Relaxed structures from a DFT study of a free-standing (010) film of 6 cation layers cut from polar orthorhombic (Pca21) Hf0.5Zr0.5O2; polar axis c, Hf and Zr in alternate planes, 2×1 cell, bare, doped with 2 N for O and 1 O vacancy per 53 Å² cell

They can include metastable forms, forms that only their symmetry keeps from distorting, and reference structures, such as a clean host or a free molecule. Many lattices were held, and may come from another functional. Learned potentials proposed many of the starting structures, and made any amorphous part.

A film (12 Hf, 2 N, 45 O and 12 Zr atoms), relaxed in r2SCAN+rVV10:
71
Lattice="10.1229 0 0 -0.0189 5.2481 0 0 0 28.9" pbc="T T F"
O 4.955 4.314 7.023
O 2.091 4.417 7.019
O 10.004 1.334 7.212
O 7.179 1.393 7.331
Zr 3.436 3.417 7.974
Hf 1.116 0.275 8.315
Hf 6.168 5.224 8.259
Zr 8.698 2.168 8.386
O 2.275 1.897 8.894
O 7.459 3.821 9.114
O 10.072 3.849 9.161
O 4.978 1.098 9.474
O 4.895 3.698 9.482
O 2.48 4.49 9.594
O 7.519 1.084 9.821
O 10.045 1.243 9.868
Hf 6.203 2.555 10.557
Hf 1.273 2.822 10.581
Zr 8.759 4.883 10.654
Zr 4.053 5.081 10.865
O 8.089 3.089 11.55
O 3.067 3.127 11.612
O 5.724 4.231 11.731
O 0.427 4.378 11.698
O 5.383 1.517 12.123
O 2.949 0.522 12.396
O 8.17 0.518 12.42
O 0.605 1.837 12.384
Zr 8.877 2.329 13.274
Hf 6.318 0.028 13.381
Hf 1.183 0.056 13.37
Zr 3.657 2.323 13.36
O 7.537 3.836 14.232
O 5.001 3.719 14.26
O 2.428 3.886 14.343
O 10.083 3.73 14.409
O 5.021 1.129 14.638
O 7.529 1.211 14.696
O 10.098 1.11 14.796
O 2.453 1.263 14.764
Hf 6.297 2.668 15.635
Zr 8.764 4.934 15.626
Zr 3.775 4.944 15.679
Hf 1.214 2.674 15.789
O 8.192 2.953 16.491
O 3.057 3.206 16.647
O 5.672 4.446 16.598
O 0.445 4.381 16.848
O 5.634 1.784 17.304
O 3.126 0.62 17.365
O 8.186 5.196 17.53
O 0.497 1.931 17.685
Zr 8.944 3.319 18.349
Hf 1.364 0.199 18.398
Hf 6.323 0.156 18.369
Zr 3.849 2.355 18.42
O 5.13 3.867 19.157
O 2.667 3.95 19.237
O 7.893 1.747 19.306
N 0.071 4.431 19.708
N 5.121 1.229 19.848
O 2.407 1.44 19.785
O 7.528 4.262 19.84
Hf 6.338 2.695 20.68
Hf 1.37 3.1 20.66
Zr 3.965 4.903 20.694
Zr 8.703 0.6 20.799
O 0.027 1.788 21.296
O 5.235 3.892 21.779
O 2.385 4.231 21.829
O 7.325 1.452 21.881

A film (12 Hf, 2 N, 45 O and 12 Zr atoms), relaxed in r2SCAN+rVV10:
71
Lattice="10.1229 0 0 -0.0189 5.2481 0 0 0 28.8" pbc="T T F"
O 4.937 4.328 6.985
O 2.074 4.427 6.978
O 9.988 1.349 7.171
O 7.163 1.403 7.291
Zr 3.419 3.429 7.935
Hf 6.152 5.236 8.22
Hf 1.1 0.288 8.273
Zr 8.682 2.182 8.346
O 2.259 1.908 8.855
O 7.443 3.834 9.075
O 10.056 3.861 9.119
O 4.962 1.109 9.438
O 4.879 3.709 9.443
O 2.464 4.503 9.552
O 7.502 1.097 9.782
O 10.028 1.255 9.825
Hf 6.187 2.567 10.52
Hf 1.255 2.835 10.539
Zr 8.742 4.897 10.614
Zr 4.035 5.092 10.826
O 8.073 3.102 11.508
O 3.048 3.143 11.574
O 5.704 4.242 11.696
O 0.412 4.395 11.653
O 5.369 1.53 12.089
O 0.584 1.853 12.338
O 2.933 0.539 12.354
O 8.151 0.53 12.382
Zr 8.856 2.342 13.235
Hf 6.301 0.039 13.346
Hf 1.166 0.077 13.324
Zr 3.642 2.342 13.321
O 4.986 3.73 14.227
O 7.519 3.844 14.191
O 2.409 3.906 14.304
O 10.067 3.746 14.36
O 5.005 1.141 14.61
O 7.512 1.22 14.661
O 2.433 1.286 14.714
O 10.08 1.129 14.752
Hf 6.287 2.678 15.605
Zr 8.76 4.944 15.581
Zr 3.743 4.968 15.625
Hf 1.183 2.696 15.759
O 8.17 2.977 16.451
O 3.027 3.223 16.613
O 5.663 4.459 16.559
O 0.42 4.396 16.812
O 3.11 0.643 17.293
O 5.633 1.801 17.299
O 8.17 5.22 17.487
O 0.473 1.954 17.647
Hf 6.336 0.155 18.285
Zr 8.98 3.347 18.305
Hf 1.376 0.25 18.431
Zr 3.789 2.384 18.356
O 5.089 3.901 19.123
O 2.635 3.979 19.174
O 7.899 1.798 19.266
N 0.052 4.439 19.688
O 5.215 1.257 19.793
N 2.521 1.42 19.809
O 7.501 4.319 19.804
Hf 6.331 2.816 20.641
Hf 1.386 3.039 20.621
Zr 3.842 4.969 20.625
Zr 8.677 0.653 20.767
O -0.005 1.812 21.318
O 5.247 4.018 21.709
O 7.277 1.532 21.822
O 2.435 4.16 21.791

A film (12 Hf, 2 N, 45 O and 12 Zr atoms), relaxed in r2SCAN+rVV10:
71
Lattice="10.1229 0 0 -0.0189 5.2481 0 0 0 29" pbc="T T F"
O 5.075 4.27 7.033
O 2.221 4.358 7.018
O 10.113 1.291 7.201
O 7.289 1.363 7.32
Zr 3.57 3.385 7.995
Hf 1.231 0.224 8.289
Hf 6.275 5.207 8.262
Zr 8.802 2.131 8.375
O 2.393 1.851 8.858
O 0.076 3.801 9.144
O 7.579 3.802 9.062
O 5.074 1.074 9.485
O 5.029 3.689 9.516
O 2.6 4.456 9.609
O 7.607 1.049 9.822
O 0.032 1.183 9.839
Hf 1.433 2.769 10.524
Hf 6.286 2.52 10.591
Zr 8.859 4.847 10.602
Zr 4.21 5.045 10.93
O 8.174 3.026 11.43
O 3.194 3.076 11.627
O 0.469 4.209 11.729
O 5.866 4.188 11.834
O 5.423 1.444 12.116
O 0.784 1.723 12.264
O 8.359 0.355 12.449
O 3.044 0.451 12.405
Zr 9.111 2.405 13.086
Hf 1.234 5.237 13.32
Zr 3.789 2.263 13.375
Hf 6.527 0.101 13.455
O 7.383 1.949 14.063
O 5.074 3.666 14.343
O 2.486 3.81 14.32
O 10.059 3.786 14.447
O 10.11 1.144 14.579
O 2.524 1.167 14.741
O 5.133 1.056 14.775
O 7.471 4.444 15.03
Hf 1.266 2.597 15.622
Hf 6.327 2.618 15.751
Zr 3.833 4.857 15.755
Zr 9.056 5.228 15.977
O 8.116 1.859 16.542
O 3.009 3.066 16.664
O 5.467 4.18 16.907
O 0.389 4.001 16.999
O 0.418 1.37 17.096
O 3.006 0.471 17.417
O 5.544 1.548 17.424
O 8.089 4.473 17.73
Zr 9.084 2.659 18.183
Zr 3.795 2.219 18.37
Hf 1.253 0.06 18.54
Hf 6.342 5.194 18.57
O 2.472 3.737 19.212
N 7.668 1.594 19.304
O 0.04 1.467 19.475
O 5.025 3.669 19.518
N 2.523 1.172 19.896
O 0.014 4.093 19.899
O 5.143 1.008 20.015
O 7.347 4.319 20.395
Hf 6.512 2.488 20.624
Zr 3.596 4.834 20.555
Hf 1.281 2.603 20.844
Zr 8.845 0.54 20.868
O 2.658 3.716 21.858
O 0.199 1.435 21.97
O 7.471 1.507 21.982

A film (12 Hf, 2 N, 45 O and 12 Zr atoms), relaxed in r2SCAN+rVV10:
71
Lattice="10.1229 0 0 -0.0189 5.2481 0 0 0 29.1" pbc="T T F"
O 4.997 4.366 7.027
O 2.134 4.455 7.016
O 10.047 1.382 7.209
O 7.221 1.447 7.328
Zr 3.481 3.463 7.978
Hf 6.229 0.033 8.259
Hf 1.158 0.317 8.308
Zr 8.743 2.221 8.382
O 2.316 1.941 8.892
O 7.503 3.879 9.118
O -0.01 3.895 9.154
O 5.022 1.157 9.475
O 4.946 3.756 9.487
O 2.526 4.537 9.586
O 7.56 1.144 9.821
O 10.084 1.289 9.86
Hf 6.246 2.614 10.563
Hf 1.315 2.864 10.574
Zr 8.796 4.939 10.651
Zr 4.096 5.136 10.866
O 3.105 3.193 11.609
O 8.114 3.152 11.557
O 0.464 4.428 11.678
O 5.739 4.271 11.772
O 5.426 1.567 12.126
O 2.971 0.602 12.354
O 8.188 0.571 12.419
O 0.638 1.889 12.371
Hf 1.227 0.094 13.338
Zr 3.731 2.378 13.338
Zr 8.901 2.38 13.275
Hf 6.365 0.084 13.409
O 5.035 3.769 14.303
O 7.578 3.915 14.289
O 2.502 3.951 14.329
O -0.008 3.777 14.381
O 5.056 1.169 14.638
O 0.002 1.129 14.731
O 2.534 1.289 14.743
O 7.574 1.333 14.721
Hf 1.314 2.696 15.642
Hf 6.254 2.735 15.678
Zr 8.79 4.99 15.671
Zr 3.831 5.023 15.783
O 5.689 4.546 16.632
O 3.069 3.238 16.679
O 7.999 3.255 16.674
O 0.335 4.157 16.9
O 0.726 1.618 17.299
O 5.513 1.824 17.304
O 8.193 0.599 17.41
O 3.08 0.506 17.538
Zr 9.138 2.441 18.077
Hf 6.371 0.305 18.436
Zr 3.72 2.339 18.479
Hf 1.23 5.101 18.497
O 5.095 3.956 19.116
O 7.638 1.934 19.497
O 9.978 3.697 19.507
O 10.016 1.044 19.565
N 2.463 3.733 19.599
N 5.073 1.322 19.84
O 2.397 1.132 19.939
O 7.337 4.584 20.251
Zr 3.899 4.969 20.475
Hf 1.026 2.439 20.56
Hf 6.171 2.901 20.753
Zr 8.475 0.83 21.082
O 4.772 3.87 21.824
O 10.093 1.734 22.04
O 7.177 1.835 22.084

A film (12 Hf, 2 N, 45 O and 12 Zr atoms), relaxed in r2SCAN+rVV10:
71
Lattice="10.1229 0 0 -0.0189 5.2481 0 0 0 29.2" pbc="T T F"
O 4.927 4.358 6.989
O 2.067 4.456 6.991
O 9.987 1.394 7.18
O 7.162 1.44 7.295
Zr 3.416 3.468 7.954
Hf 6.162 0.025 8.217
Hf 1.095 0.324 8.279
Zr 8.673 2.217 8.354
O 2.248 1.949 8.856
O 7.44 3.874 9.053
O 10.048 3.908 9.137
O 4.952 1.143 9.437
O 4.892 3.749 9.46
O 2.463 4.547 9.568
O 7.488 1.122 9.789
O 10.021 1.287 9.832
Hf 6.177 2.587 10.539
Hf 1.26 2.867 10.533
Zr 8.721 4.928 10.605
Zr 4.062 5.117 10.852
O 8.088 3.134 11.446
O 3.065 3.159 11.561
O 0.354 4.406 11.69
O 5.696 4.229 11.757
O 5.354 1.506 12.077
O 2.897 0.549 12.331
O 0.617 1.916 12.315
O 8.109 0.606 12.432
Zr 8.859 2.406 13.221
Hf 1.135 0.089 13.302
Zr 3.656 2.317 13.29
Hf 6.338 5.247 13.409
O 7.425 3.642 14.076
O 4.929 3.698 14.288
O 2.381 3.885 14.261
O 4.993 1.086 14.572
O 10.034 1.205 14.575
O 10.015 3.884 14.582
O 2.424 1.247 14.712
O 7.529 1.104 14.94
Hf 6.25 2.676 15.606
Hf 1.202 2.647 15.657
Zr 3.683 4.935 15.652
Zr 8.985 0.006 15.995
O 2.943 3.163 16.623
O 5.424 4.338 16.623
O 7.909 3.51 16.654
O 0.31 1.318 17.008
O 5.466 1.635 17.181
O 0.28 3.963 17.271
O 2.89 0.536 17.388
O 8.04 0.857 17.753
Hf 6.27 5.172 18.247
Zr 3.811 2.195 18.336
Zr 9.048 2.691 18.306
Hf 1.243 0.071 18.584
O 2.538 3.727 19.239
O 5.043 3.675 19.168
O 7.577 3.692 19.374
N 0.009 1.475 19.589
N 5.267 1.018 19.721
O 2.613 1.187 19.925
O 0.089 4.12 20.068
Hf 6.321 2.583 20.566
Zr 3.939 4.732 20.629
Hf 1.432 2.707 20.83
Zr 9.418 0.501 21.187
O 7.698 1.391 21.374
O 5.305 3.747 21.737
O 2.464 4.059 21.816
O 0.523 1.574 22.211

A film (12 Hf, 2 N, 45 O and 12 Zr atoms), relaxed in r2SCAN+rVV10:
71
Lattice="10.1229 0 0 -0.0189 5.2481 0 0 0 28.9" pbc="T T F"
O 5.035 4.522 7.031
O 2.157 4.566 6.979
O 10.074 1.527 7.179
O 7.256 1.584 7.332
Zr 3.515 3.613 7.969
Hf 6.266 0.175 8.268
Hf 1.186 0.445 8.266
Zr 8.782 2.356 8.372
O 2.338 2.082 8.857
O 0.02 4.015 9.14
O 7.544 4.023 9.151
O 5.059 1.315 9.461
O 5.002 3.911 9.504
O 2.571 4.694 9.526
O 7.589 1.298 9.842
O 10.106 1.396 9.813
Hf 1.342 2.985 10.532
Hf 6.273 2.751 10.598
Zr 8.804 5.076 10.658
Zr 4.153 0.053 10.856
O 8.08 3.32 11.633
O 3.065 3.504 11.601
O 0.444 4.555 11.646
O 5.644 4.331 11.899
O 2.882 1.025 12.066
O 5.439 1.646 12.123
O 0.536 2.062 12.274
O 8.139 0.697 12.449
Hf 1.338 0.288 13.154
Zr 8.929 2.474 13.314
Zr 3.778 2.64 13.275
Hf 6.408 0.171 13.479
O 2.694 4.337 14.081
O 5.137 3.87 14.425
O 7.649 3.996 14.445
O 0.042 1.03 14.548
O 5.038 1.269 14.632
O 2.483 1.652 14.557
O 0.072 3.686 14.577
O 7.586 1.42 14.862
Hf 6.309 2.807 15.711
Zr 3.61 5.246 15.651
Zr 9.044 5.011 15.799
Hf 1.034 2.431 15.959
O 2.653 3.595 16.572
O 9.501 1.543 16.863
O 5.018 4.179 16.928
O 7.553 3.922 17.103
N 2.487 1.041 17.199
O 5.543 1.529 17.228
N 0.134 4.047 17.25
Zr 3.814 2.596 17.893
Zr 9 2.877 18.457
Hf 6.195 5.089 18.469
Hf 1.417 5.115 18.554
O 7.654 1.282 19.071
O 0.114 1.319 19.302
O 2.545 3.515 19.286
O 5.062 3.519 19.318
O 7.56 3.934 19.803
O 5.164 0.813 19.951
O 0.024 3.863 20.041
O 2.494 0.771 20.224
Zr 8.9 0.329 20.702
Hf 6.335 2.385 20.672
Zr 3.83 4.437 20.849
Hf 1.321 2.325 20.868
O 7.477 1.192 21.725
O 0.102 1.187 21.884
O 2.477 3.499 21.921
O 5.308 3.546 21.853

A film (12 Hf, 2 N, 45 O and 12 Zr atoms), relaxed in r2SCAN+rVV10:
71
Lattice="10.1229 0 0 -0.0189 5.2481 0 0 0 28.8" pbc="T T F"
O 4.906 4.3 7.027
O 2.028 4.351 6.992
O 9.941 1.292 7.201
O 7.123 1.363 7.364
Zr 3.386 3.377 7.962
Hf 1.061 0.22 8.288
Hf 6.121 5.18 8.276
Zr 8.658 2.127 8.397
O 2.214 1.853 8.87
O 10.008 3.798 9.15
O 7.422 3.789 9.168
O 4.94 1.08 9.466
O 4.863 3.664 9.478
O 2.443 4.454 9.541
O 9.989 1.188 9.846
O 7.48 1.057 9.875
Hf 6.16 2.529 10.578
Hf 1.206 2.768 10.553
Zr 8.703 4.846 10.695
Zr 4.008 5.063 10.837
O 8.015 3.068 11.639
O 2.994 3.152 11.566
O 0.396 4.371 11.616
O 5.633 4.184 11.776
O 5.365 1.458 12.132
O 2.838 0.588 12.233
O 0.457 1.824 12.354
O 8.079 0.439 12.546
Hf 1.145 0.039 13.279
Zr 3.658 2.369 13.267
Zr 8.768 2.256 13.357
Hf 6.222 5.189 13.466
O 5.03 3.654 14.242
O 10.022 3.787 14.275
O 2.45 3.896 14.327
O 2.365 1.329 14.543
O 7.465 3.675 14.473
O 4.859 1.061 14.582
O 10.03 1.028 14.743
O 7.396 1.112 14.984
Hf 1.207 2.667 15.629
Hf 5.951 2.611 15.731
Zr 8.788 4.837 15.651
Zr 3.463 0.07 15.928
O 9.46 2.851 16.569
O 4.327 3.61 16.691
O 1.637 4.331 16.714
O 7.071 3.943 17.127
N 5.119 1.144 17.154
N 2.29 1.515 17.155
O 9.348 5.19 17.607
Zr 3.806 2.354 18.316
Hf 1.22 0.197 18.384
Zr 8.827 3.258 18.403
Hf 6.258 0.118 18.466
O 7.52 1.701 19.051
O -0.002 1.821 19.189
O 2.506 3.941 19.19
O 5.038 3.893 19.246
O 2.483 1.278 19.909
O 5.057 1.264 19.935
O 0.005 4.311 19.926
O 7.545 4.308 19.93
Zr 8.869 0.752 20.617
Hf 1.258 2.792 20.703
Hf 6.279 2.802 20.712
Zr 3.732 4.851 20.719
O 0.137 1.564 21.748
O 7.466 1.601 21.701
O 2.35 3.991 21.808
O 5.154 3.952 21.803

A film (12 Hf, 2 N, 45 O and 12 Zr atoms), relaxed in r2SCAN+rVV10:
71
Lattice="10.1229 0 0 -0.0189 5.2481 0 0 0 29" pbc="T T F"
O 2.262 4.527 7.024
O 0.024 1.49 7.149
O 5.12 4.383 7.082
O 7.307 1.525 7.276
Zr 3.585 3.567 8.053
Hf 6.31 0.152 8.267
Hf 1.248 0.419 8.261
Zr 8.817 2.335 8.297
O 2.375 2.054 8.879
O 0.078 4.002 9.107
O 7.612 4.004 9.092
O 5.055 1.266 9.438
O 5.094 3.904 9.613
O 2.615 4.674 9.587
O 7.622 1.285 9.779
O 0.002 1.391 9.773
Hf 1.365 2.963 10.54
Hf 6.295 2.642 10.607
Zr 8.87 5.072 10.582
Zr 4.149 5.209 10.958
O 3.076 3.364 11.638
O 8.009 3.371 11.614
O 0.476 4.53 11.636
O 5.513 1.412 12.004
O 0.602 1.99 12.239
O 5.444 4.025 12.219
O 8.196 0.699 12.334
O 2.993 0.879 12.286
Hf 1.319 0.222 13.246
Zr 8.972 2.556 13.237
Zr 3.907 2.6 13.347
Hf 6.534 0.068 13.417
O 2.646 4.114 14.223
O 0.151 3.899 14.33
O 5.116 1.124 14.478
O 0.044 1.239 14.541
O 7.754 4.074 14.479
O 7.621 1.536 14.577
O 2.586 1.465 14.705
O 5.137 3.766 14.951
Zr 8.997 0.013 15.724
Hf 1.264 2.788 15.693
Zr 3.74 5.242 15.776
Hf 6.34 2.405 15.908
O 2.958 3.398 16.683
O 0.185 1.526 16.999
N -0.012 4.079 16.981
O 7.772 1.084 17.065
N 5.108 1.228 17.117
O 2.564 0.71 17.332
O 7.196 3.75 17.285
Zr 8.926 2.662 18.119
Zr 3.599 2.225 18.352
Hf 0.929 5.243 18.429
Hf 6.357 0.168 18.474
O 4.904 3.857 19.007
O 2.296 3.77 19.181
O 9.832 1.282 19.423
O 7.402 1.776 19.416
O 9.846 3.89 19.681
O 4.891 1.218 19.869
O 2.284 1.251 19.885
O 7.224 4.48 20.205
Zr 3.488 4.81 20.586
Hf 1.007 2.689 20.745
Hf 6.059 2.846 20.705
Zr 8.469 0.774 21.007
O 4.762 3.888 21.73
O 1.995 4.083 21.697
O 10.001 1.622 21.949
O 7.127 1.784 21.976

A film (12 Hf, 2 N, 45 O and 12 Zr atoms), relaxed in r2SCAN+rVV10:
71
Lattice="10.1229 0 0 -0.0189 5.2481 0 0 0 29" pbc="T T F"
O 7.667 0.721 7.012
O 0.402 0.827 7.094
O 5.296 3.657 7.139
O 2.591 3.773 7.318
Zr 9.019 1.71 8.053
Hf 6.52 4.804 8.135
Hf 1.404 4.959 8.317
Zr 3.976 2.875 8.368
O 7.644 3.22 8.764
O 0.216 3.407 9.008
O 5.284 1.143 9.081
O 2.653 1.26 9.188
O 7.801 0.72 9.548
O 0.144 0.884 9.651
O 5.317 3.857 9.76
O 2.721 3.862 9.962
Hf 6.695 2.246 10.452
Hf 1.23 2.442 10.54
Zr 4.031 0.175 10.567
Zr 8.986 5.165 11.031
O 7.934 3.472 11.55
O 5.097 1.654 11.725
O 0.637 4.129 11.718
O 2.533 1.277 11.898
N 7.571 0.957 12.109
O 0.002 1.495 12.07
O 4.566 4.342 12.2
Hf 6.074 0.075 13.292
Hf 1.194 0.173 13.304
Zr 8.608 2.368 13.323
Zr 3.843 2.531 13.27
O 2.459 4.046 14.144
O 7.421 3.97 14.202
O 10.015 3.855 14.278
N 4.953 1.292 14.482
O 2.402 1.388 14.546
O 4.951 3.827 14.503
O 10.009 1.206 14.588
O 7.484 1.319 14.748
Hf 1.223 2.797 15.533
Zr 8.67 5.05 15.648
Hf 6.169 2.746 15.705
Zr 3.805 5.158 15.714
O 2.974 3.296 16.547
O 7.961 3.282 16.591
O 5.602 4.596 16.718
O 0.272 4.278 16.811
O 0.556 1.717 17.138
O 5.408 1.875 17.349
O 8.08 0.619 17.4
O 2.94 0.65 17.413
Zr 9.07 2.572 18.105
Zr 3.624 2.428 18.334
Hf 1.095 0.079 18.38
Hf 6.285 0.319 18.461
O 2.387 3.888 19.161
O 4.902 4.002 19.17
O 7.497 2.014 19.412
O 9.931 1.213 19.482
O 9.974 3.86 19.465
O 2.352 1.37 19.851
O 4.95 1.366 19.865
O 7.264 4.654 20.14
Zr 3.566 4.951 20.622
Hf 1.055 2.764 20.706
Hf 6.095 3.029 20.713
Zr 8.455 0.943 21.011
O 2.025 4.185 21.65
O 4.854 4.093 21.805
O 9.966 1.861 21.946
O 7.103 1.911 21.988

A film (12 Hf, 2 N, 45 O and 12 Zr atoms), relaxed in r2SCAN+rVV10:
71
Lattice="10.1229 0 0 -0.0189 5.2481 0 0 0 29" pbc="T T F"
O 7.673 0.807 7.018
O 0.412 0.908 7.095
O 5.311 3.737 7.154
O 2.607 3.857 7.327
Zr 9.03 1.795 8.055
Hf 6.532 4.889 8.148
Hf 1.416 5.044 8.321
Zr 3.986 2.962 8.384
O 7.661 3.313 8.781
O 0.232 3.484 9.005
O 5.293 1.23 9.099
O 2.665 1.343 9.198
O 7.812 0.813 9.553
O 0.154 0.96 9.644
O 5.327 3.945 9.772
O 2.734 3.947 9.982
Hf 6.696 2.33 10.462
Hf 1.236 2.516 10.543
Zr 4.046 0.267 10.589
Zr 9.002 5.242 11.025
O 7.917 3.558 11.578
O 0.622 4.202 11.701
O 5.116 1.747 11.753
O 2.544 1.353 11.909
N 7.574 1.017 12.108
O -0.004 1.577 12.051
O 4.611 4.435 12.219
Hf 6.136 0.116 13.292
Hf 1.234 0.186 13.315
Zr 8.629 2.439 13.311
Zr 3.795 2.636 13.288
N 2.483 4.053 14.134
O 7.457 4.055 14.217
O 9.997 3.91 14.274
O 4.958 1.279 14.488
O 5.022 3.797 14.5
O 10.031 1.272 14.583
O 2.468 1.394 14.592
O 7.461 1.391 14.723
Hf 1.251 2.845 15.484
Zr 8.713 5.12 15.642
Zr 3.726 5.086 15.679
Hf 6.237 2.816 15.775
O 3.002 3.315 16.585
O 8.001 3.354 16.609
O 5.635 4.635 16.698
O 0.3 4.304 16.809
O 0.602 1.741 17.143
O 2.982 0.656 17.411
O 8.1 0.686 17.375
O 5.439 1.906 17.35
Zr 9.133 2.605 18.105
Zr 3.65 2.432 18.35
Hf 1.136 0.104 18.375
Hf 6.313 0.343 18.452
O 2.421 3.902 19.173
O 4.936 4.018 19.162
O 7.54 2.04 19.406
O 9.97 1.238 19.478
O 10.014 3.889 19.475
O 2.389 1.383 19.861
O 4.99 1.382 19.86
O 7.301 4.679 20.12
Zr 3.605 4.965 20.625
Hf 1.095 2.786 20.714
Hf 6.138 3.052 20.701
Zr 8.489 0.966 21.002
O 2.074 4.194 21.666
O 4.903 4.117 21.8
O 10 1.879 21.944
O 7.139 1.933 21.982

A film (12 Hf, 2 N, 45 O and 12 Zr atoms), relaxed in r2SCAN+rVV10:
71
Lattice="10.1229 0 0 -0.0189 5.2481 0 0 0 29" pbc="T T F"
O 7.687 0.723 7.016
O 0.428 0.84 7.078
O 5.328 3.665 7.162
O 2.625 3.78 7.322
Zr 9.044 1.719 8.046
Hf 6.551 4.814 8.157
Hf 1.432 4.978 8.305
Zr 4.002 2.892 8.387
O 7.673 3.229 8.776
O 0.241 3.425 8.996
O 5.307 1.154 9.115
O 2.682 1.273 9.191
O 7.835 0.733 9.547
O 0.171 0.891 9.628
O 5.345 3.871 9.793
O 2.751 3.886 9.965
Hf 6.735 2.25 10.47
Hf 1.243 2.456 10.533
Zr 4.049 0.193 10.58
Zr 9.027 5.145 11.014
O 7.959 3.466 11.555
O 0.659 4.125 11.708
O 5.137 1.679 11.78
O 2.566 1.343 11.899
O 0.024 1.479 12.03
N 7.595 0.921 12.102
O 4.556 4.372 12.242
Zr 3.843 2.535 13.246
Hf 6.166 0.037 13.292
Hf 1.186 0.186 13.335
Zr 8.679 2.327 13.364
O 2.477 3.996 14.143
O 7.463 3.957 14.213
O 10.045 3.854 14.256
O 4.956 1.206 14.465
O 4.998 3.726 14.499
N 10.029 1.221 14.616
O 2.508 1.342 14.556
O 7.403 1.288 14.715
Hf 1.202 2.726 15.497
Zr 8.742 5.079 15.61
Zr 3.777 5.034 15.736
Hf 6.247 2.747 15.756
O 3.032 3.248 16.54
O 7.991 3.275 16.617
O 5.626 4.588 16.689
O 0.311 4.239 16.812
O 0.657 1.716 17.214
O 5.435 1.841 17.332
O 2.992 0.582 17.416
O 8.116 0.621 17.379
Zr 9.122 2.541 18.106
Zr 3.647 2.376 18.335
Hf 1.119 0.032 18.389
Hf 6.333 0.292 18.452
O 4.939 3.96 19.148
O 2.42 3.838 19.158
O 7.533 1.976 19.409
O 9.955 1.169 19.496
O 10.006 3.823 19.484
O 4.988 1.327 19.847
O 2.386 1.32 19.856
O 7.298 4.621 20.124
Zr 3.602 4.907 20.609
Hf 1.089 2.716 20.713
Hf 6.132 2.994 20.697
Zr 8.486 0.905 21.016
O 2.071 4.134 21.65
O 4.897 4.062 21.792
O 9.997 1.822 21.955
O 7.132 1.882 21.984

A film (12 Hf, 2 N, 45 O and 12 Zr atoms), relaxed in r2SCAN+rVV10:
71
Lattice="10.1229 0 0 -0.0189 5.2481 0 0 0 28.9" pbc="T T F"
O 7.691 0.839 6.978
O 0.422 0.909 7.026
O 5.309 3.799 7.084
O 2.591 3.816 7.21
Zr 9.069 1.801 8.012
Hf 6.55 4.916 8.087
Hf 1.443 5.026 8.228
Zr 3.984 2.971 8.286
O 7.684 3.331 8.684
O 0.242 3.483 8.946
O 5.307 1.242 9.034
O 2.686 1.337 9.074
O 7.835 0.827 9.544
O 0.189 0.936 9.575
O 5.379 3.929 9.708
O 2.783 3.963 9.844
Hf 6.698 2.382 10.345
Zr 4.062 0.289 10.535
Hf 1.287 2.487 10.478
Zr 9.094 5.17 10.949
O 8.025 3.432 11.481
O 0.721 4.181 11.582
O 5.297 1.668 11.743
O 2.661 1.461 11.751
O 0.031 1.504 11.996
O 7.678 0.835 12.092
O 4.595 4.415 12.127
Hf 1.171 0.092 13.333
Hf 6.102 0.114 13.256
Zr 8.733 2.494 13.343
Zr 3.77 2.636 13.259
N 2.524 4.042 14.104
O 7.426 4.041 14.131
N 9.995 3.906 14.184
O 4.937 1.277 14.45
O 5.042 3.818 14.411
O 2.441 1.379 14.492
O 10.019 1.276 14.587
O 7.437 1.385 14.6
Hf 1.234 2.832 15.437
Zr 8.705 5.084 15.554
Hf 6.226 2.801 15.71
Zr 3.727 5.076 15.654
O 3.03 3.294 16.524
O 7.991 3.318 16.53
O 5.638 4.619 16.629
O 0.281 4.278 16.786
O 0.614 1.735 17.114
O 8.1 0.668 17.315
O 5.429 1.886 17.283
O 2.97 0.637 17.361
Zr 9.13 2.595 18.044
Hf 1.116 0.09 18.334
Zr 3.643 2.416 18.301
Hf 6.322 0.336 18.391
O 2.411 3.884 19.115
O 4.93 4.008 19.095
O 7.529 2.03 19.344
O 9.954 1.232 19.431
O 9.998 3.877 19.437
O 2.379 1.367 19.812
O 4.984 1.372 19.798
O 7.293 4.672 20.063
Hf 6.131 3.042 20.638
Zr 3.596 4.951 20.564
Hf 1.084 2.771 20.665
Zr 8.481 0.956 20.949
O 2.069 4.181 21.609
O 4.896 4.105 21.739
O 7.131 1.929 21.922
O 9.993 1.861 21.897

A film (12 Hf, 2 N, 45 O and 12 Zr atoms), relaxed in r2SCAN+rVV10:
71
Lattice="10.1229 0 0 -0.0189 5.2481 0 0 0 29" pbc="T T F"
O 7.699 0.803 7.001
O 0.438 0.912 7.101
O 5.313 3.741 7.149
O 2.616 3.854 7.345
Zr 9.044 1.794 8.047
Hf 6.547 4.893 8.128
Hf 1.433 5.051 8.335
Zr 4.004 2.962 8.392
O 7.668 3.304 8.743
O 0.244 3.495 9.023
O 5.312 1.23 9.077
O 2.682 1.345 9.217
O 7.83 0.806 9.539
O 0.166 0.969 9.65
O 5.351 3.961 9.767
O 2.756 3.948 10.002
Hf 6.72 2.339 10.441
Hf 1.246 2.523 10.549
Zr 4.079 0.263 10.588
Zr 9.029 0.005 11.029
O 7.975 3.548 11.519
O 5.075 1.834 11.681
O 0.649 4.204 11.73
O 2.556 1.358 11.926
N 7.56 1.043 12.09
O 0.03 1.557 12.067
O 4.629 4.463 12.249
Zr 3.88 2.618 13.223
Hf 6.242 0.069 13.347
Hf 1.228 0.237 13.304
Zr 8.625 2.466 13.344
O 2.496 4.065 14.093
O 10.103 3.909 14.311
N 7.492 4 14.251
O 4.992 1.293 14.448
O 4.942 3.793 14.543
O 10.051 1.273 14.587
O 2.495 1.409 14.572
O 7.485 1.362 14.753
Hf 1.264 2.816 15.536
Zr 8.717 5.076 15.638
Hf 6.281 2.837 15.719
Zr 3.809 5.146 15.746
O 2.992 3.367 16.556
O 5.597 4.685 16.699
O 7.926 3.424 16.757
O 0.297 4.265 16.852
O 0.599 1.718 17.131
O 5.432 1.929 17.328
O 2.978 0.693 17.418
O 8.104 0.736 17.375
Zr 9.137 2.607 18.118
Hf 1.134 0.101 18.396
Hf 6.349 0.382 18.447
Zr 3.683 2.459 18.354
O 2.443 3.921 19.168
O 4.959 4.047 19.164
O 7.555 2.056 19.432
O 9.985 1.24 19.497
O 10.031 3.89 19.5
O 2.409 1.402 19.863
O 5.006 1.417 19.855
O 7.319 4.707 20.132
Zr 3.625 4.991 20.624
Hf 1.114 2.794 20.728
Hf 6.158 3.084 20.709
Zr 8.499 0.988 21.026
O 2.098 4.211 21.663
O 4.924 4.155 21.805
O 10.02 1.894 21.962
O 7.149 1.965 21.999
